DFT results

When AgCuPdSn [Pmn21] is calculated with PBE (remark: doubtful: it includes the strain energy of another functional's geometry), the enthalpy of formation is -0.1 eV/atom.

When orthorhombic BaCuO$_{3}$Sr [Pmmn] is calculated with vdW-DF2 (remark: doubtful: it includes the strain energy of another functional's geometry), the enthalpy of formation is -2.4 eV/atom.

We ran PBE+D3(BJ) on a freestanding sheet of monoclinic Ga$_{8}$S$_{3}$Se$_{5}$ [Cm] (thickness 1 layer) and found that its enthalpy of formation is -0.6 eV/atom.

We ran WC on cubic MoNa$_{4}$O$_{8}$W [F$\bar{4}$3m] and found that its enthalpy of formation is -2.1 eV/atom.